Simulation summary

The reaction H* + H* → H2(g) (recombinative desorption) at two neighbouring top atoms (Sc-H and Ga-H) on H-covered GaN(0001) (H on three top atoms in four, 1.05 nm² cell) was studied in r²SCAN+rVV10 (remark: this method missed its lab check on barriers), where its activation barrier equals 1.04 eV, its reverse reaction barrier relative to the adsorbed product state equals 0.25 eV and its Ea,overall incl. desorption (largest energy increase from any state to a later one) equals 1.07 eV. gaseous GeCl3(NHMe)⁻ (doublet, anion of: trichloro(methylamino)germane) was studied in ωB97X-D3(BJ), where its zero-point energy correction equals 1.573 eV. Within HSE06, an oxygen vacancy in monoclinic HfO₂ (most stable geometry for each charge state) (remark: its two charges lie on unlike sites or axes; not checked against measurements) is found to have a charge-state transition level (+/0) referenced to the VBM of 4.03 eV, a pressure coefficient of the energy separation from the VBM up to the (+1/0) level of 2 meV/GPa and a d(EC − ET)/dp, +1/0 level of -1 meV/GPa. the gas-phase dissociation MoCl4(NCMe)⁺ → MoCl3(NCMe)⁺ + Cl (NCMe: acetonitrile) was studied in ωB97M-V//ωB97X-D3(BJ) (remark: not checked against measurements), where its D(0 K) equals 2.15 eV. substitutional Cu at a top-layer Si site of the Si-terminated NbSi₂(101̄2) surface was studied in BEEF-vdW on rescaled rev-vdW-DF2 geometries (remark: the same calculation in rev-vdW-DF2 missed its lab check on pure metals; metastable, as the impurity lies lower away from the site), where its E_sub (Cu replacing Si, solid Cu and Si as references) equals 1.52 eV and its segregation energy ΔE_seg referenced to a like site 4.1 Å beneath the surface (negative values favour this site) equals -0.03 eV. The band of the antisymmetric deformation of SiH3 bonded to Ge (2 modes per cell) at the reacting site after the step SiH3CH3(g) → SiH3* + CH3* (at the two atoms of one dimer (bare Ge and bare Ge)) on otherwise H-passivated Si(001)-(2×1) surface (computational cell 2.4 nm² in area) was studied in r²SCAN+rVV10 (remark: not checked against measurements; this method's intensities are noisy on Si and Ge, and weak ones by twofold or more; the product may have lower forms), where its absolute IR intensity A per cell (E-field perpendicular to the surface) equals 1.3 km/mol. the CsCl-type NiAl(110) / about 10 Å of melt-quenched Ti3SiN4 / CsCl-type NiAl(110) junction (mean of 3 small-cell samples, bottom→top, close-packed rows parallel) was studied in r²SCAN (remark: this method missed its lab check; a learned potential made the glass; it has moments that may be an artifact), where its W_sep (rigid) at the weakest rigid cut equals 2.78 J m⁻² and its relaxed work of separation at the weakest rigid cut equals 2.01 J m⁻². Within PBEsol ΔSCF on HSE06 geometries, an O atom (bonded to 2 Si at 1.59 Å with an angle of 174°; 3.2 Å from the defect's centre; 2.2 Å into the amorphous SiO2 from the interface) at a Si dangling bond (backed by three C) with added F (charge 0; 0.2 Å into the 4H-SiC from the interface) in a stack of SiO₂/4H-SiC(112̄0) interface (remark: atoms' shifts narrowly missed their lab check; one small model of the interface) is found to have an EB − ⟨EB⟩ for O 1s (average taken inside the amorphous SiO₂ without the defect) of -0.43 eV, an initial-state part of ΔEB(O 1s) w.r.t. the mean EB of interior sites in amorphous SiO₂ with the defect absent of -0.13 eV and a core-hole screening part of the oxygen 1s XPS peak shift from the mean position inside the defect-free amorphous SiO₂ layer of -0.30 eV. Within ωB97M-V//ωB97X-D3(BJ), the gas-phase dissociation SiMe(NH2)3⁺ → Si(NH2)3 + CH3⁺ (remark: not checked against measurements) is found to have a D(0 K) of 5.35 eV. Within ωB97M-V/SMD//B3LYP-D4 with no outer waters, [Mg(H₂O)₆]²⁺ + C₅H₇O₂⁻ = [Mg(C₅H₇O₂)(H₂O)₄]⁺ + 2 H₂O (aqueous) (ligand, in any protonation state: acetylacetonate) (remark: this method missed its lab check; the method's mean absolute error on like measurements is 8.1 log units) is found to have a log10 of the stability constant at 25 °C of 12.5 and a standard Gibbs free energy change for the reaction at 25 °C of -71.2 kJ/mol. A pair made of oxygen at an interstitial site and a germanium-on-silicon substitution in beta-Si₃N₄ (charge -1, spin 1/2, about C1 symmetry, nucleus: N with 2 Si at 1.71 to 1.78 Å and 1 Ge at 1.82 Å, 2.17 Å from the atom with the most spin) was studied in PBEsol on HSE06 geometries (remark: this charge is never the stable one; the sign means little, as η is near 1), where its CQ(¹⁴N) equals 1.35 MHz. Within rev-vdW-DF2//r²SCAN+rVV10, the reaction [C5H14NSi]* + Si2Cl6 → Cl* + [C5H14NSi]Si(SiCl3)Cl2* at a full inhibitor layer of (dimethylamino)trimethylsilane (bound by SiMe3(NMe2) → SiC5H14N* + ½ H2; 2.0 per nm²) on clean (110) surface of tungsten (1.48 nm² of surface per supercell) (remark: not checked against measurements) is found to have a final-state energy with products adsorbed, relative to reactants at infinite separation of -0.12 eV. Within ωB97M-V//ωB97X-D3(BJ), gaseous SnClBr3 (name: tribromochlorotin) is found to have a Br 4p character of the excess-electron orbital in the relaxed anion of 50 %, a Sn 5s character of the excess-electron orbital in the relaxed anion of 33 %, a Sn 5p character of the excess-electron orbital in the relaxed anion of 8 %, a Cl 3p character of the excess-electron orbital in the relaxed anion of 6 % and an rms radius of the added electron's orbital at the anion equilibrium geometry of 2.6 Å. Within scalar-relativistic Hartree-Fock, the Cr–Cs pair (neutral atoms, isolated) (most stable electronic state found, E = 0 for the dissociated atoms) (remark: not checked against measurements) is found to have an interaction energy at a separation of 1.3 Å of 58.20 eV, an interaction energy at a separation of 1.4 Å of 40.54 eV, an interaction energy at a separation of 1.5 Å of 28.77 eV, an interaction energy at a separation of 1.6 Å of 20.74 eV, an interaction energy at a separation of 1.8 Å of 10.98 eV and an interaction energy at a separation of 2 Å of 6.015 eV. Within r²SCAN, Ca and Sn co-doped wurtzite AlN (16.7% and 16.7% of cation sites, respectively) (cell and ions relaxed to zero stress, one Al₃₂Ca₈Sn₈N₄₈ SQS cell, single ferroelectric domain) (remark: the same calculation in r2SCAN+rVV10 missed its lab check) is found to have a piezoelectric strain constant d33 of 7.7 pm/V, a piezoelectric strain constant d31 of -3.5 pm/V, a piezoelectric strain constant d15 of -4.5 pm/V and an effective piezoelectric coefficient d33,f of a clamped film along c of 5.02 pm/V. Within r²SCAN ΔSCF on r²SCAN+rVV10 geometries, an Al atom (in C4H10AlO; bonded to O and C, and to 2 O of the surface) of the adsorbed product of the step O-H* + AlMe2(OiPr) → O-AlMe(OiPr)* + CH4 on hydroxyl-covered (0001) face of alpha-Al₂O₃ bearing 15.3 bridged OH groups per square nanometre (areal coverage of 0.73 per square nanometer) (remark: its lab check passed, but had no case like this; its calibration, in a metal, may not carry over; the product may have lower forms) is found to have a BE(Al 2p3/2) relative to E_vac of the surface prior to adsorption (single-line experimental calibration) of 77.41 eV. Within r²SCAN on r²SCAN+rVV10 geometries, a surface Ru atom (bonded to 6 Al and 4 Ru, and to Ti of the adsorbate; 0.1 Å below the adsorbate-free surface's top heavy atom) beside intact adsorbed Ti(OMe)4 on clean RuAl(110) (areal coverage of 1.00 per square nanometer) is found to have a Bader atomic charge q(Ru) in the electronic ground state of -1.88 e and a net Bader charge of the core-ionized ruthenium atom, core-hole charge included of -1.78 e. Within PBEsol + Kubo-Greenwood, randomly placed N atoms on C sites in TiC (Fm-3m) (5.8 per 100 lattice sites, or 12% of the C sites, atoms at rest, averaged over directions) (remark: not checked against measurements; over 15% unsure, as the sampled cells differ; the extrapolation to zero broadening is over 20% unsure; unreliable and perhaps mostly an artifact, as the method gives even the perfect crystal a sizable resistivity) is found to have a residual resistivity ρ0 of 16.1 micro-ohm cm and a residual electrical resistivity normalized by defect concentration of 2.8 μΩ cm per % of sites. Within PBE0-D3(BJ)//ωB97X-D3(BJ), gaseous CrOF3 (name: trifluorooxochromium) (remark: not checked against measurements; the double hybrid and the other functionals disagree) is found to have an ionisation energy (vertical) of 11.85 eV, an adiabatic ionisation energy of 11.40 eV, an electron affinity (vertical) of 3.24 eV, an EA_adiab of 3.87 eV and a vertical detachment energy (VDE) of the anion of 4.51 eV. Within RPBE, the coincidence interface of CoAl(110) with Si-terminated 3C-SiC(111) (commensurate 8:11 interface supercell, rotated 12.4°, SiC strained 3.1%/-3.3%) (remark: the same calculation in r2SCAN missed its lab check; an idealized interface; the interface was relaxed in a higher electronic state; its electronic or magnetic state is unsure) is found to have a Wad of 3.05 J m⁻². Within PBE0-D3(BJ)//ωB97X-D3(BJ), gaseous WSCl2 (name: dichlorosulfidotungsten) (remark: not checked against measurements; a ground state's spin is unsure) is found to have an ionisation energy (vertical) of 8.56 eV, an adiabatic ionisation energy of 8.29 eV, an electron affinity (vertical) of 1.86 eV, an EA_adiab of 1.91 eV and a vertical detachment energy (VDE) of the anion of 1.99 eV. Within PW6B95-D3(BJ)//ωB97X-D3(BJ), an intermediate of the gas-phase oxidative addition RhCl3 + H2 → RhH2Cl3 (singlet, with both the old and the new bonds) (remark: not checked against measurements; a ground state's spin is unsure) is found to have a 298 K enthalpy referenced to the isolated reactants of -23.9 kJ/mol. Within r²SCAN, fluorine at the coincidence-lattice interface of tungsten (110) with the nitrogen-terminated (111) face of TiN (substituting for W 1.4 Å from the interface plane, one solute atom per 0.99 nm², matched at 14:13 surface cells, rotated by 0.8°, TiN strained by 0.8% and -2.2%) (remark: not checked against measurements; an idealized interface, with no sites tried inside the TiN) is found to have a solute binding energy relative to a substitutional site in bulk W, negative if bound of -3.49 eV. wurtzite GaN alloyed with Sc at 4.17% of the cation sites (stress-free, single Ga₄₆Sc₂N₄₈ special quasirandom structure, collective polarization reversal through the hexagonal-BN-like intermediate) was studied in r²SCAN (remark: the same calculation in r2SCAN+rVV10 missed its lab check; real films switch at far lower fields), where its forward intrinsic coercive field (maximum-slope estimate from the switching path) equals 37.6 MV/cm and its backward-switching intrinsic Ec, from the steepest gradient of the energy–polarization path equals 37.6 MV/cm.